DFT results

Crystal	Symmetry	Case	Theory	Remark	CQ(⁶⁹Ga) [MHz]	Atomic spin population (Voronoi partitioning) [electrons]
gallium mononitride (GaN)	-	Sn dopant on a Ga site paired with interstitial F (Sn_Ga–Fᵢ), charge +1, spin 1/2, about C1 symmetry, nucleus: Ga with 4 N at 1.94 to 1.95 Å, 1.95 Å from the atom with the most spin	r²SCAN on HSE06 geometries	-	16.2	-0.008
β-gallium sesquioxide	C2/m	F dopant on an O site paired with a Li dopant on a Ga site (F_O–Li_Ga), charge 0, spin 1/2, on the Ga site with 4 O at a mean 1.84 Å and the O site with 3 Ga at a mean 1.91 Å, about C1 symmetry, nucleus: Ga with 4 O at 1.82 to 1.86 Å, 3.31 Å from the atom with the most spin	DD-PBE0 on HSE06 geometries	-	16.4	-0.002
monoclinic ZrO2	P21/c	Ga on Zr's site next to Nb on Zr's site, charge +1, spin 1/2, about C1 symmetry, nucleus: Ga with 6 O at 1.91 to 2.15 Å, part of the defect, 2.15 Å from the atom with the most spin	r²SCAN on HSE06 geometries	a lower, rearranged state exists	20.5	-0.008
alpha-aluminum(III) oxide	R3̄c	Ga dopant on an Al site paired with the O vacancy (Ga_Al–V_O), charge +1, spin 1/2, about C1 symmetry, nucleus: Ga with 5 O at 1.90 to 2.06 Å, part of the defect and with the most spin	DD-PBE0 on HSE06 geometries	this charge is never the stable one	20.3	0.328